First-principles data

Formula & Symmetry & System & Functional & Remark & Smallest-magnitude principal value of the ²⁹Si hyperfine tensor [MHz] & ²⁹Si principal hyperfine coupling constant (intermediate in magnitude) [MHz] & ²⁹Si A-tensor eigenvalue of greatest magnitude [MHz] \\
\hline
4H-SiC & P63mc, #186 & Nb_Si, 4H polytype, charge 0, spin 1/2, on the quasi-cubic site of Si, about C1 symmetry, nucleus: Si with 4 C at 1.85 to 1.89 Å, 3.11 Å from the atom with the most spin & DFT-HSE06 & not fully relaxed; the isotropic part lacks core polarization & -42.8 & -43.2 & -49.1 \\